We ran transition-state theory on rev-vdW-DF2//r2SCAN+rVV10 (no better than guessing on published processes) on the initial uptake of RuO4 after the inhibitor 2,2,6,6-tetramethyl-3,5-heptanedione (enol) (100 Pa; a layer with a one-molecule gap in each cell wherever it stays) on clean Ru(0001) vs. amorphous SiO2 with 4.1 OH/nm² (p_precursor = 10 Pa) (remark: this method missed its lab check on sticking probabilities; first steps on ideal surfaces, not a film's selectivity; one patch of a glass that a learned potential made; the limits are for a further step that takes 1 s or no time; the slab has a lower form; this approach missed its lab check on selectivity; uptake on Ru(0001) is rough; uptake on SiO2 is rough) and found that its minimum log10 ratio of the uptake rate on Ru(0001) to that on SiO2 at 150 °C is 12.2, its minimum log10 ratio of the uptake rate on Ru(0001) to that on SiO2 at 250 °C is 10.7, its minimum log10 ratio of the uptake rate on Ru(0001) to that on SiO2 at 350 °C is 9.6, its orders of magnitude by which uptake on Ru(0001) is faster than on SiO2 at 150 °C, upper limit is 24.7, its orders of magnitude by which uptake on Ru(0001) is faster than on SiO2 at 250 °C, upper limit is 23.1 and its orders of magnitude by which uptake on Ru(0001) is faster than on SiO2 at 350 °C, upper limit is 21.9.